Simulation summary

Crystal & Space group & Method & N(E_F) [per eV per atom] \\
\hline
Ca2Sc3Sb4 & P2_1/c, no. 14 & r²SCAN+rVV10 & 0.45 \\
SmCu4Ag & F-43m & r2SCAN meta-GGA & 0.48 \\